Within RPBE, a two-dimensional crystal of GaSe (fixed GaS cell) is found to have an electron band mass of 0.64 m0.

SnSi2Ge3 in I-4m2 was studied in GGA-PBEsol, where its c44 equals 55.80 GPa, its polycrystalline Poisson's ratio ν (Hill average) equals 0.229, its H_V (empirical estimate) equals 7.016 GPa, its longitudinal wave speed c_L in a polycrystal equals 5.337 km s⁻¹, its transverse acoustic velocity v_T in polycrystalline form equals 3.165 km s⁻¹ and its elastic-constant Debye temperature T_D equals 364.7 K.

Within PBE0@PBE, MgZn3SSe3 in Pm (-1% biaxial strain in the (001) plane) is found to have a computed direct gap E_g,dir of 3.366 eV.

PF₄Br in #129 was studied in DFT-LDA, where its computed direct gap E_g,dir equals 2.367 eV.

YIn5N6 in P-3m1 was studied in rSCAN, where its computed VBM–CBM gap equals 0.79 eV.

Hf3ZrO8 in P-4m2 (+3% biaxial strain in the (100) plane, other dimensions held) was studied in SevenNet-0 (machine-learned potential), where its E(ε) − E(0) equals 18.68 meV per atom and its average in-plane stress (tensile positive) equals 7.891 GPa.

Al₄PAs₂Sb in #6 was studied in r²SCAN (remark: doubtful), where its electron band mass equals 0.29 m0.

Pb₂SnZrO₆ in #123 was studied in SevenNet-l3i5 (machine-learned potential), where its c44 equals 64.63 GPa, its polycrystalline Poisson's ratio ν (Hill average) equals 0.288, its longitudinal wave speed c_L in a polycrystal equals 5.477 km s⁻¹, its transverse acoustic velocity v_T in polycrystalline form equals 2.991 km s⁻¹ and its elastic-constant Debye temperature T_D equals 407.6 K.

Within GGA-PBEsol, CuSn₃ in #221 is found to have a density of states N(E) averaged over approximately E_F ± 0.2 eV of 0.442 states/eV per atom.

TiSi₃C₄ in #156 (at a pressure of 4.5 GPa) was studied in r2SCAN0, where its computed direct gap E_g,dir equals 3.189 eV.

Within Stillinger-Weber (force field), a two-dimensional crystal of MoSSe is found to have a min. optical phonon freq. at Γ (imag. as negative) of 201.6 cm^-1.

Within GGA-PBE, TaHg₃ in #221 (remark: without LO-TO splitting) is found to have a top zone-centre optical mode of 124 cm^-1.

Within GGA-PBEsol, MnOTe in #44 (under biaxial strain of -1% in the (001) plane) is found to have a longest Te bond length in the first coordination shell of 2.677 Å and a strain along the (001) plane normal of 0.873 %.

Bi₄PO₄I in #12 was studied in GGA-PBEsol, where its average volume per atom equals 19.3 Å³ per atom.

Within GGA-PBE, ZnS in #156 (under biaxial strain of -1.2% in the (0001) plane) is found to have an E(ε) − E(0) of 2.994 meV per atom and an average in-plane stress (tensile positive) of -1.805 GPa.

Within GGA-PBEsol, TlAlP₂ in #160 is found to have an average volume per atom of 23.5 Å³ per atom.

Zr₄GeBi₇ in #6 was studied in PET-MAD-S 1.6 (machine-learned potential), where its average volume per atom equals 25.8 Å³ per atom.

Within HSEsol, a sheet of YSnSbS4 is found to have a computed VBM–CBM gap of 1.30 eV.

Within DFT-LDA, Lu₂AsBi in #166 (fixed Lu₂PBi cell) is found to have a computed VBM–CBM gap of 0.00 eV.

Within GGA-PBE, Ce₂ZrO₆ in #164 (under biaxial strain of -0.8% in the (0001) plane) is found to have a static k value of 59.7.

Ag₃Pt in #221 (under biaxial strain of +1.5% in the (001) plane) was studied in GGA-PBEsol (remark: doubtful), where its density of states N(E) averaged over approximately E_F ± 0.2 eV equals 0.289 states/eV per atom.

ZrNbN2 in Fd-3m was studied in PET-MAD-S 1.6 (machine-learned potential), where its heat of formation equals -1.54 eV/atom.

Within GGA-PBEsol, Co₂HfSi₂ in #139 (under biaxial strain of +1.6% in the (001) plane) is found to have an average volume per atom of 13.3 Å³ per atom.

Cd₃CoNiO₆ in #167 was studied in r²SCAN, where its net spin moment equals 0.09 μB/atom.

Within GGA-PBE, Zr₆Co₇Sn₁₆ in #225 is found to have a heat of formation of -0.06 eV/atom.

Ga4P3As in I-42m was studied in GGA-PBEsol, where its electron band mass equals 0.34 m0.

NiZnSe₂ in #166 (under biaxial strain of -1.6% in the (0001) plane) was studied in GGA-PBE, where its min. optical phonon freq. at Γ (imag. as negative) equals 73.33 cm^-1.

Within HSE, Pb₂ZrTiO₆ in #99 is found to have a computed direct gap E_g,dir of 4.024 eV.

Within AM05, AgNa₃O₂ in #166 is found to have a heat of formation of -0.88 eV/atom.

Within GGA-PBE, HgTe in F-43m is found to have a relative energy vs. the wurtzite polymorph of -8.64 meV per atom.

LaBi₂FeO₆ in #146 was studied in GGA-PBE (remark: doubtful), where its electron band mass equals 3.70 m0.

Ge₃Si₂C₃ in #6 (under biaxial strain of +0.8% in the (100) plane) was studied in GFN1-xTB (tight binding), where its average volume per atom equals 14.9 Å³ per atom.